{"formula": "rhombohedral WSc6O12", "sg": "No. 148", "case": "W_i center", "xc": "DFT-HSE06", "remark": "further charges may be stable", "(+3/+2) level relative to the valence band maximum [eV]": 3.21, "(+3/+2) level's depth below the conduction band minimum [eV]": 1.44, "(+2/+1) level relative to the valence band maximum [eV]": 3.94, "(+2/+1) level's depth below the conduction band minimum [eV]": 0.72, "(+1/0) level relative to the valence band maximum [eV]": 3.96, "donor ionization energy (+1/0) [eV]": 0.70}
{"formula": "SrIr2Ge2", "sg": "I4/mmm", "case": "(101) surface, ending in Ge over Ir", "xc": "DFT-r2SCAN", "mean tensile surface stress (τ11 + τ22)/2 [N/m]": -0.7}
{"formula": "monoclinic Ca2Ge3O8", "sg": "No. 12", "case": "V_Ca center", "xc": "r2SCAN with HSE06 band edges", "(−1/−2) level relative to the valence band maximum [eV]": 2.07, "(−1/−2) level's depth below the conduction band minimum [eV]": 2.99}
{"formula": "TexSe1−xO3 (x = 0.75)", "sg": "No. 167", "case": "random solid solution", "xc": "DFT-r2SCAN", "formation enthalpy [eV/atom]": -0.73}
{"formula": "cubic In2O3 (indium(III) oxide)", "sg": "No. 206", "case": "K diffusing interstitially, bixbyite, 1+ charge state", "xc": "DFT-HSE06", "barrier to long-range migration in three dimensions [eV]": 1.90}
{"formula": "KLiPbO2", "sg": "C2/m", "xc": "DFT-HSE06", "computed 1L band gap [eV]": 3.70}
{"formula": "monoclinic Sr2CN2Cl2", "sg": "No. 12", "case": "Co_Sr center, at the chemical potential limit most favorable to the defect", "xc": "r2SCAN with HSE06 band edges", "remark": "further charges may be stable", "E_f(q = -3, EF = E_VBM) [eV]": 17.58}
{"formula": "monoclinic hafnia", "case": "Sn_Hf-Sn_Hf complex", "xc": "DFT-HSE06", "metastable acceptor ionization energy (0/−1) [eV]": 4.71, "metastable (0/−1) level's depth below the conduction band minimum [eV]": 0.98, "metastable (−1/−2) level relative to the valence band maximum [eV]": 4.20, "metastable (−1/−2) level's depth below the conduction band minimum [eV]": 1.49, "metastable (−2/−3) level relative to the valence band maximum [eV]": 5.19, "metastable (−2/−3) level's depth below the conduction band minimum [eV]": 0.50}
{"formula": "(110)-oriented cubic Hf3GeO8 surface", "sg": "No. 215", "case": "2 O termination above 2 Hf, from the bulk band edges", "xc": "DFT-HSE06", "electron affinity [eV]": 1.71}
{"formula": "tetragonal Sn2HgMgP4", "sg": "No. 82", "case": "H_i center, at the chemical potential limit most favorable to the defect", "xc": "r2SCAN+rVV10 with HSE06 band edges", "defect formation energy E^f for a mid-gap Fermi level [eV]": 1.17}
{"formula": "ilmenite-type zinc metatitanate", "case": "Zn diffusing interstitially, ion charge: 2, path: the easiest", "xc": "HSE06 on a learned potential's paths", "migration energy barrier [eV]": 1.25}
{"formula": "orthorhombic Zn2BaO3", "sg": "No. 71", "case": "H_i center", "xc": "r2SCAN with HSE06 band edges", "(+1/−1) level relative to the valence band maximum [eV]": 2.85, "(+1/−1) level's depth below the conduction band minimum [eV]": 0.31}
{"formula": "triclinic InICl2", "sg": "No. 2", "xc": "r2SCAN+rVV10", "single-layer ionisation potential [eV]": 7.35, "1L electron affinity [eV]": 4.08, "layer thickness between outermost atomic planes [Å]": 3.47, "repeat distance per layer in the bulk [Å]": 6.48, "distance of closest approach between atoms of different layers [Å]": 3.86}
{"formula": "tetragonal SrZrO3", "sg": "I4/mcm", "case": "Zr on Sr's site", "xc": "r2SCAN with HSE06 band edges", "remark": "further charges may be stable; The perfect crystal gains by a distortion that a defect or a carrier set off in another calculation, so it is probably unstable at 0 K, and these numbers are for the undistorted form", "zero-phonon line for hole capture in charge state +1 [eV]": 4.50, "Franck-Condon shift dFC for capture of a hole by a center of charge +1 [eV]": 1.04, "mean phonon energy of the q → q + 1 hole-capture transition with q = +1 [meV]": 56, "lower bound on the electron–phonon coupling strength (Huang–Rhys S) for hole capture at defect charge +1": 18.5, "classical NMP hole-capture barrier (initial charge state +1) [eV]": 2.86, "peak photon energy emitted if hole capture by the +1 charge state is radiative [eV]": 3.46}
{"formula": "triclinic WSrON2", "sg": "No. 1", "case": "La_Sr center, 1a position, fractional coordinates 0.74, 0.77, 0.75, equilibrated with the crystal's decomposition phases", "xc": "r2SCAN with HSE06 band edges", "E_f(q = +1, EF = E_VBM) [eV]": -1.34, "E_f(q = 0, EF = E_VBM) [eV]": 0.06}
{"formula": "orthorhombic ZnMg2SeS2", "sg": "No. 36", "case": "V_Mg center", "xc": "r2SCAN with HSE06 band edges", "(−1/−2) level relative to the valence band maximum [eV]": 1.98, "(−1/−2) level's depth below the conduction band minimum [eV]": 1.83}
{"formula": "(10-11)-oriented trigonal Sr3Te2Se surface", "sg": "No. 164", "case": "half a plane of Sr termination above Te, Sr and Se, from the bulk band edges", "xc": "r2SCAN+rVV10", "IP [eV]": 4.29}
{"formula": "(110)-oriented monoclinic VSbO5 surface", "sg": "No. 15", "case": "O (out of VO) termination above V (out of VO) and O", "xc": "DFT-r2SCAN", "change in distance of the outermost O atoms from the slab midplane on relaxation [Å]": 0.04}
{"formula": "trigonal Pt2Ba5O9", "sg": "No. 150", "case": "C_O center, Wyckoff position 3f (0.15, 0, 0.5)", "xc": "DFT-HSE06", "(+1/0) level relative to the valence band maximum [eV]": 0.69, "donor ionization energy (+1/0) [eV]": 2.98, "acceptor ionization energy (0/−1) [eV]": 1.56, "(0/−1) level's depth below the conduction band minimum [eV]": 2.11, "(−1/−2) level relative to the valence band maximum [eV]": 3.38, "(−1/−2) level's depth below the conduction band minimum [eV]": 0.30}
{"formula": "cubic RuYNaH6", "sg": "No. 216", "case": "Ru_i center", "xc": "r2SCAN with HSE06 band edges", "remark": "further charges may be stable", "zero-phonon line for hole capture in charge state +1 [eV]": 2.50, "Franck-Condon shift dFC for capture of a hole by a center of charge +1 [eV]": 0.44, "mean phonon energy of the q → q + 1 hole-capture transition with q = +1 [meV]": 158, "lower bound on the electron–phonon coupling strength (Huang–Rhys S) for hole capture at defect charge +1": 2.8, "classical NMP hole-capture barrier (initial charge state +1) [eV]": 2.45, "peak photon energy emitted if hole capture by the +1 charge state is radiative [eV]": 2.07}
{"formula": "(001)-oriented monoclinic SrVAs2O8 surface", "sg": "No. 12", "case": "half a plane of Sr termination above O", "xc": "r2SCAN+U", "specific surface energy [J m⁻²]": 0.77}
{"formula": "(001)-oriented TiSi2-type Al2Ru surface", "case": "Al2Ru termination above Al2Ru", "xc": "DFT-r2SCAN", "change in distance of the outermost Ru atoms from the slab midplane on relaxation [Å]": -0.07, "change in distance of the outermost Al atoms from the slab midplane on relaxation [Å]": 0.08}
{"formula": "(10-11)-oriented δ-TiU2 surface", "case": "U termination above Ti", "xc": "DFT-r2SCAN", "mean tensile surface stress (τ11 + τ22)/2 [N/m]": 1.9}
{"formula": "monoclinic ordered Hf0.5Zr0.5O2", "sg": "No. 7", "case": "Al_Zr-Mg_Hf complex, chemically ordered alloy", "xc": "PBE0", "remark": "the host may rearrange around Al_Zr–Mg_Hf(-1); Al_Zr–Mg_Hf can rearrange into a lower defect", "binding energy (Al_Zr[0] + Mg_Hf[−1] -> (Al_Zr–Mg_Hf)[−1], positive if bound) [eV]": 0.90}